crystal & space group & system & functional & result \\
\hline
Ca6SnS8 & Fm-3m & - & HSE & volume 24 Å³/atom \\
HgTaSe2 & P-6m2 & - & r²SCAN+rVV10 & volume 24 Å³/atom \\
Zn$_4$GeSiS$_4$ & R3m, no. 160 & temperature: 300 & HSE & lattice thermal conductivity along c at 300 K by the Boltzmann equation in HSE06 22.35 W/(m K) \\
Na$_3$SnBi$_2$ & Cmcm, no. 63 & - & r²SCAN+rVV10 & density 6.21 g/cm³; energy above competing phases 39 meV/atom; cohesive energy 2.31 eV/atom; states at Fermi level 0.42 per eV per atom \\